HSE06 run on germanium (Ge), substitutional nitrogen dopant paired with a substitutional bismuth dopant (remark: shallow levels aren't counted) finished: only stable charge state = 0 e
HSE06 run on gallium nitride (GaN), germanium-on-gallium substitution paired with a boron-on-gallium substitution (remark: shallow levels aren't counted) finished: only stable charge state = 1 e
HSE06 run on silicon (Si), interstitial copper atom paired with a substitutional boron dopant (remark: shallow levels aren't counted) finished: only stable charge state = 0 e
HSE06 run on indium phosphide (InP), tin-on-indium substitution paired with a silicon-on-indium substitution (remark: shallow levels aren't counted) finished: only stable charge state = 2 e